| Compound | Symmetry | System | Method | Remark | Result |
|---|---|---|---|---|---|
| tetragonal ZrCo₂BSi | I4mm | carbon at the boron position (C_B), 1 in 5 | PBEsol | doubtful: the average over energy may be far from the value at the Fermi level itself, and can even change the other way | N(E) within ~0.4 eV of E_F 0.544 states/eV per atom |
| hexagonal CaMn₆As₄ | P6̄m2 | neutral calcium antisite on the arsenic site (Ca_As) (9-fold site), 33-atom cell | LDA | not the ground state | N(E) within ~0.4 eV of E_F 0.787 states/eV per atom; DOS spin polarization near E_F -24.12 % |
| Sc6Fe3Zn3BC2 | C2/m | - | PBEsol | - | E_form -0.4 eV atom⁻¹ |
| rhombohedral InGa₄NAs₄(112̄0) | R3m | 7.8 Å film | HISS | - | CBM depth below vacuum 3.9 eV |